According to HSE06, Pd3S in Cmcm (-1% (010) biaxial strain) has a theoretical energy gap of 0.00 eV.
At the HSE06 level, ScTiN2 in P4/mmm (remark: doubtful: it includes the strain energy of another functional's geometry) shows a formation energy per atom of -1.95 eV/atom.
At the r2SCAN+rVV10 level, Mn4ZnGaN2 in P-6m2 shows a total magnetic moment per atom of 1.38 μB/atom.
At the GGA-PBEsol level, AlAgMo2O8 in P-3m1 (remark: doubtful) shows a reciprocal of the direction-averaged inverse hole effective mass of 5.888 m_e.
At the r²SCAN level, Pb2STe in I-42d shows an atomic volume of 41.5 Å^3/atom.
According to vdW-DF3-opt2, Nb2CSe2 in R-3m (initial structure: C2/m) has an atomic volume of 17.3 Å^3/atom.
According to r²SCAN, TiWAl10 in P312 (+1% (0001) biaxial strain) has a density of states N(E) averaged over approximately EF ± 0.4 eV of 0.383 states/eV per atom and a spin polarization P close to the Fermi level of -20.91 %.
At the HSE06+D3 level, C6H10N4O in P-1 (remark: doubtful) shows a reciprocal of the direction-averaged inverse hole effective mass of 5.352 m_e.
At the r²SCAN level, AgMnO2 in P-1 shows an arithmetic mean of the Voigt and Reuss shear moduli of 34.89 GPa, a Hill-averaged Young's modulus of 95.70 GPa, a maximum spin magnetic moment on a single atom of 3.673 Bohr magnetons, a Poisson's ratio (Voigt–Reuss–Hill average) of 0.371, a polycrystalline P-wave velocity of 5.127 km s⁻¹ and an aggregate shear-wave velocity VS of 2.320 km s⁻¹.
At the r²SCAN level, CoAu6Al in P4/mmm (remark: not the ground state) shows a maximum spin magnetic moment on a single atom of 2.032 Bohr magnetons.
At the GGA-PBEsol level, Hg4MnSe4Te in I-4 shows an atomic volume of 28.8 Å^3/atom.
At the OFR2 level, PtCo2CuAl4 in R-3m (cell parameters taken from NiCo2CuAl4) shows a theoretical energy gap of 0.00 eV.